Computed values

Crystal & Space group & System & Method & Remark & Result \\
\hline
van der Waals stack of two oppositely oriented PtS$_2$ monolayers in the AbC AcB arrangement & - & sites lettered from the bottom, anions in capitals & HSE06-D3(BJ) on r2SCAN+rVV10 geometries & not checked against measurements & Δφ (electrostatic potential in vacuum, above minus below) 91.8 mV \\
orthorhombic Si$_2$Zr & Cmcm & Si$_{Zr}$ defect & r2SCAN + dilute-defect thermodynamics & not checked against measurements & Arrhenius formation energy at 300 °C at exact stoichiometry 1.81 eV; apparent defect formation energy at 300 °C, 0.2 at.% excess Si 0.15 eV; apparent defect formation energy at 300 °C, 0.2 at.% excess Zr 5.10 eV \\
pristine Mo(110) & - & ordered monolayer of the alkyne C6H10 (R-C≡CH → RCC* + ½ H2, R = butyl) & BEEF-vdW on rev-vdW-DF2 geometries & this kind of calculation missed its lab check & most stable coverage by energy per molecule (among 3.58, 4.09 and 4.77) 3.58 molecules/nm² \\
the aqueous reaction Si(NH2)3(N(CH3)(SiH3)) + H3PO4 → SiH3(NHCH3) + Si(NH2)3(OP(O)(OH)2) & - & undissociated molecules at 1 mol/L in pure water, no explicit solvent & ωB97M-V/C-PCM//B3LYP-D4 & checked against only a few measurements & free energy of reaction ΔG$_r$ (T = 25 °C) -71.9 kJ/mol \\
α-cristobalite SiO$_2$ (101) with silanol number α$_{OH}$ = 4.9 nm⁻² (single silanols) & - & C atom (in C11H24N3Zr; bonded to 3 H and N; one of 6 alike) of reacted ZrCp(NMe2)3 (turned into C11H24N3Zr (with H from the slab, on O)), coverage 0.61 per nm² & HSE06 ΔSCF on r2SCAN+rVV10 geometries & not checked against measurements; other products may be lower & C 1s binding energy shift with respect to C bound to 3 H and one N in gas-phase CpZr(NMe2)3 0.47 eV \\
amorphous In-Ga-Zn oxide (In:Ga:Zn = 1:3:6) & - & O atom (bonded to 4 Zn at 1.94 to 2.02 Å), defect-free, quenched sample 4 & LAK on r2SCAN geometries & such values missed their lab check; a learned potential made the glass & ¹⁷O quadrupolar coupling constant C_Q -2.12 MHz \\
niobium-doped SnO$_2$ (space group P42/mnm) with 4.17% of the tin substituted (1.1×10²¹ dopant atoms/cm³) & - & periodic array of neutral dopants, at the undoped r2SCAN lattice, no spin-orbit coupling & DFT (r2SCAN) & not checked against measurements; dopant states pin the Fermi level, so the carrier count is an estimate & total moment μ$_{tot}$ per dopant 0.79 μB; μ(Nb) 0.58 μB; magnetic moment on the neighbours of Nb -0.05 μB \\
bond scission in RuH$_2$(PF$_3$)$_4$* to give RuH$_2$(PF$_3$)$_3$* and PF$_3$* on Ru(0001) with a pre-existing CO adlayer of density 5.7 nm⁻² & - & 1.59 nm² cell & harmonic transition-state theory on rev-vdW-DF2 & this method missed its lab check on clean surfaces' barriers; it may split as it lands; further bonds break past the saddle & base-10 logarithm of the forward reaction rate constant in s⁻¹ at 200 °C 12.1; base-10 logarithm of the forward reaction rate constant in s⁻¹ at 300 °C 12.2; base-10 logarithm of the forward reaction rate constant in s⁻¹ at 400 °C 12.2 \\
Si-terminated CoSi$_2$(111) with one Si atom in the surface plane replaced by Ga & - & - & rev-vdW-DF2 & this method missed its lab check on pure metals; the thin clean slab is slightly more stable with its upper planes slid & E$_{subst}$ for Ga replacing Si, with μ(Ga) = E(GaH$_3$, gas) − (3/2)E(H$_2$, gas) and μ(Si) = E(solid Si) per atom -1.25 eV; seg. energy (ref. like site at depth 6.1 Å, negative favors this site) -0.40 eV \\
polar orthorhombic (Pca21) Hf0.5Zr0.5O2 with Ti on 12.5% of the cation sites & - & (001) film at 0% biaxial strain, one quasi-random Hf14Zr14Ti4O64 cell & DFT-LDA & not checked against measurements & theoretical band gap (counting any defect levels) 2.97 eV \\
electron-impact ion-pair formation from gas-phase S$_2$F$_2$ giving SSF⁺ and F⁻ & - & parent molecule: disulfur difluoride & PBE0-D3(BJ)//ωB97X-D3(BJ) & not checked against measurements & thermochemical threshold at 0 K 9.24 eV \\
interstitial Co atom in amorphous hydrogenated silicon carbonitride, a-SiCN:H, containing 39 at.% H & - & charge +1, Fermi level at mid-gap, mean over cells' lowest sites & DFT (r2SCAN) & not checked against measurements; the glass is a bond-switching model; the glass settled further in some cells & solution energy with bulk cobalt as the reference state 2.35 eV; solution energy relative to a free cobalt atom -2.27 eV \\